Calculations on the gas-phase dissociative ionization e⁻ + Ni(EtCp)(OH) → Ni(OH) + EtCp⁺ + 2 e⁻ with ωB97M-V//ωB97X-D3(BJ) (remark: not checked against measurements; a ground state's spin is unsure) yield a thermodynamic energy threshold E$_{thr}$ at 0 K of 11.32 eV. With harmonic transition-state theory on r2SCAN+rVV10//rev-vdW-DF2, we obtain for the surface reaction CH$_{3}$CO_ads → CH$_{2}$CO_ads + H_ads on single-crystal W(110) (remark: the same calculation in rev-vdW-DF2 missed its lab check on barriers) a log₁₀ of the forward rate constant k$_{f}$ (s⁻¹) at 200 °C of 9.4, a log₁₀ of the forward rate constant k$_{f}$ (s⁻¹) at 300 °C of 9.9, a log₁₀ of the forward rate constant k$_{f}$ (s⁻¹) at 400 °C of 10.3 and a 300 °C reverse rate constant per site at unit coverages, log10(k/s⁻¹) of 6.7. Calculations on Pca2_1 ZrO$_{2}$:(La,Ga) with 3.12% La and 3.12% Ga on the cation sublattice and 1.56% charge-compensating V_O on the O sublattice (0 GPa, one Zr$_{30}$LaGaO$_{63}$ quasirandom supercell, spatially uniform +P to −P switching, cross-plane oxygen motion through Pbcm) with r2SCAN+rVV10 (remark: not checked against measurements) yield an energy barrier to polarisation reversal, ΔE$_{b}$ of 120.0 meV per formula unit, an energy of the switched state relative to the initial state, with the dopant sites unchanged of -1.1 meV per formula unit and a half of the polarisation reversal 2P_s along the c-axis of 66.1 μC/cm². Calculations on Ta(NMe2)5 adsorbed on bare monoclinic HfO2(-111) (coverage 0.76 per nm², intact) with r2SCAN+rVV10 (remark: not checked against measurements; partly dissociated, with a bond stretched by over 18%) yield an E$_{slab}$+ads − E$_{slab}$ − E$_{ads}$,free of -2.60 eV. With transition-state theory on ωB97M-V//r2SCAN+rVV10, we obtain for bis(ethylcyclopentadienyl)ruthenium adsorbed on a full inhibitor layer of bis(dimethylamino)dimethylsilane (bound by SiMe2(NMe2)2 + H* → SiC4H12N* + C2H7N; 0.7 per nm²) on methylated amorphous SiO2 (a model of SiOCH), with 2.8 Si-CH3 and 1.4 OH per nm² (1.45 nm² cell) (remark: not checked against measurements; one patch of a glass that a learned potential made; the slab may have a lower form; with estimated vibrations) an activation energy of non-dissociative desorption at 250 °C (Arrhenius) of 0.77 eV, a log10 k$_{des}$ (k$_{des}$ in s⁻¹) for desorption of the intact molecule at 150 °C of 9.1, a log10 k$_{des}$ (k$_{des}$ in s⁻¹) for desorption of the intact molecule at 250 °C of 10.9 and a log10 k$_{des}$ (k$_{des}$ in s⁻¹) for desorption of the intact molecule at 350 °C of 12.0. With PBEsol on HSE06 geometries, we obtain for Fe replacing Si (FeSi) in 4H-silicon carbide (4H polytype, charge -1, spin 5/2, on the hexagonal site of Si, about C3v symmetry, nucleus: Si with 4 C at 1.85 to 1.90 Å, 3.08 Å from the atom with the most spin, mean of 3 alike) a net spin within the atom's Voronoi cell of 0.027 electrons. Calculations on the reaction CCCHCO* → CHCC* + CO* on Co(0001) with harmonic transition-state theory on rev-vdW-DF2 (remark: this method missed its lab check on barriers) yield a log₁₀ of the forward rate constant k$_{f}$ (s⁻¹) at 200 °C of 8.2, a log₁₀ of the forward rate constant k$_{f}$ (s⁻¹) at 300 °C of 9.2, a log₁₀ of the forward rate constant k$_{f}$ (s⁻¹) at 400 °C of 9.9 and a 300 °C reverse rate constant per site at unit coverages, log10(k/s⁻¹) of 4.5. Calculations on a Zn atom (bonded to 4 O at 1.93 to 1.96 Å) in a-InGaZnO$_{4}$ model prepared by cooling at 3 K/ps (no defects, quench #1) with DFT-r2SCAN (remark: such values missed their lab check; a learned potential made the glass; the sign means little, as η is near 1) yield a zinc-67 quadrupolar coupling C_Q of -14.1 MHz and an EFG asymmetry parameter η of 0.91.